Hf-Ag-Pt-Zn compound HfAgPtZn (I-4m2) by r²SCAN+SOC => mean atomic volume 16.7 Å³/atom
Pb₃MgSe₂Te₂ (R3m) by optB88-vdW => enthalpy of formation -0.66 eV per atom
Zr-Zn-In compound Zr₂Zn₃In (Pmm2) by DFT (PBEsol) => lowest zone-center optical phonon frequency (negative if imaginary) 64.98 cm-1
Rb₂Li₂TeSe (Imma), +2% axial strain along [001] at fixed cross-section by hybrid DFT (HSE06) => calculated smallest direct gap 2.997 eV, E_strained − E_unstrained 0.942 meV atom⁻¹, uniaxial stress σ (positive in tension) 0.486 GPa
Ca-Ag compound Ca₃Ag₂ (Immm) by hybrid DFT (HSE06) => lowest zone-center optical phonon frequency (negative if imaginary) 50.94 cm-1
SrCaZnN₂ (strontium calcium zinc nitride) (I4mm) by SevenNet-l3i5 (machine-learned potential) => mean atomic volume 18.0 Å³/atom
LiAgGa₂S₄ (lithium silver gallium sulfide) (I-4) by DFT (PBEsol) => Debye temperature from elastic constants 292.5 K
CdAg6Al (P4/mmm) by hybrid DFT (HSE06) => mean density of states in a window of roughly ±0.2 eV centred on EF 0.266 states/eV per atom
LiSr₂AgO₄ (lithium strontium silver oxide) (P4/mmm) by rVV10 => B0 90 GPa
Ca₃SeTe₂ (Immm) by hybrid DFT (HSE06) => lowest zone-center optical phonon frequency (negative if imaginary) 76.39 cm-1
Y3FeSb (Pm-3m) by HSEsol => lowest zone-center optical phonon frequency (negative if imaginary) 79.62 cm-1
In₂ZrCl₆ (indium zirconium chloride) (P-3m1) by hybrid DFT (HSE06) => calculated band gap 3.51 eV
La-Rh-Zn compound LaRh₂Zn₃ (P6/mmm), uniaxial strain ∥ [1-100]: +2% by DFT (r2SCAN) (remark: without LO-TO splitting) => highest Γ-point phonon frequency 241 cm-1
Fe-Mn compound Fe₇Mn (Im-3m) by SevenNet-0 (machine-learned potential) => mean atomic volume 11.2 Å³/atom
Cs₃RbN₆I₂ (P4) by DFT (PBEsol) => mean atomic volume 28.3 Å³/atom
RbKAgNbO4 (I-4) by DFT (PBEsol) => mean atomic volume 19.7 Å³/atom
L12 ZrPt3 (Pm-3m) by MACE-MPA-0 (machine-learned potential) => lowest zone-center optical phonon frequency (negative if imaginary) 110.9 cm-1
VRuSi (I4mm), on the lattice of MoRuSi by r²SCAN+D3(BJ)-ATM => mean density of states in a window of roughly ±0.2 eV centred on EF 0.773 states/eV per atom, Fermi-surface average of vF 2.963 10⁵ m/s, Drude plasma energy ħω_p averaged over directions 4.092 eV, Drude plasma frequency for light polarized in the basal plane 3.757 eV, Drude plasma energy ħω_p along the c axis 4.690 eV, product of resistivity and electron mean free path, averaged over directions 10.98 10⁻¹⁶ Ω m²
CaCd₂ZnS₄ (calcium cadmium zinc sulfide) (R3m) by hybrid DFT (HSE06) => calculated band gap 2.43 eV
HgSe (P3221), -1.5% uniaxial strain along [1-100] by GLLB-SC => calculated smallest direct gap 2.312 eV; vs experimental value: unstrained HgSe (F-43m): band gap = 0.0 eV (zero-gap material)
In2GaAlAs4 (Pmm2) by DFT (LDA) => enthalpy of formation -0.29 eV per atom
In₄NAs₂P (P3m1) by DFT (r2SCAN) (remark: without LO-TO splitting) => highest Γ-point phonon frequency 506 cm-1
Hf₂MoSiC₄ (P3m1), +2.25% axial strain along [1-100] at fixed cross-section by PET-OMAD-S (machine-learned potential) => E_strained − E_unstrained 5.228 meV atom⁻¹, uniaxial stress σ (positive in tension) 5.378 GPa
Cu₅Ge (copper germanide) (R32) by DFT (r2SCAN) => enthalpy of formation 0.01 eV per atom